First-principles data

compound & space group & functional & band gap with spin-orbit coupling in r2SCAN [eV] \\
\hline
AgHgSBr & Pmc21 & r2SCAN with spin-orbit coupling & 1.84 \\